{"compound": "CdH6IrNa", "space_group": "F-43m", "system": "2.5 GPa", "method": "HISS+SOC", "computed direct band gap [eV]": 5.536}
{"compound": "Al2Hf3Zr", "space_group": "P-3m1", "method": "PBEsol", "C33 [GPa]": 211.7, "C44 [GPa]": 64.77, "isotropically averaged Drude plasma energy [eV]": 3.971, "ħω_p,ab [eV]": 3.725, "c-axis Drude plasma frequency [eV]": 4.423, "ρ0λ averaged over transport directions [10⁻¹⁶ Ω m²]": 11.92}
{"compound": "La2MgO4", "space_group": "Imma", "method": "r2SCAN", "CBM effective mass [m_0]": 0.52}
{"compound": "Pd5Ag3", "space_group": "Cmmm", "system": "+1.6% uniaxial strain along [010]", "method": "PBEsol", "remark": "without LO-TO splitting", "highest Γ-point phonon frequency [cm-1]": 212}
{"compound": "Co3GeRuSi3", "space_group": "R3", "method": "HSE06", "average DOS within approximately ±0.2 eV of the Fermi level [states/eV per atom]": 0.113, "spin polarisation of the electronic states near the Fermi level [%]": 100, "highest spin moment of any atom [μB]": 1.209}
{"compound": "Mg3S2Te4Zn3", "space_group": "P1", "method": "HISS", "longitudinal sound velocity vl (polycrystalline) [km s⁻¹]": 4.293, "shear sound speed (polycrystalline) [km s⁻¹]": 2.228, "elastic Debye temperature θD [K]": 246.6}
{"compound": "GeLaNb", "space_group": "P4/nmm", "method": "PBEsol", "frequency of the lowest Γ-point optical mode (negative values denote imaginary frequencies) [cm-1]": 77.74}
{"compound": "InB4NAs4", "space_group": "R3m", "method": "PET-MAD-S 1.6 (machine-learned potential)", "mean atomic volume [A^3/atom]": 14.1}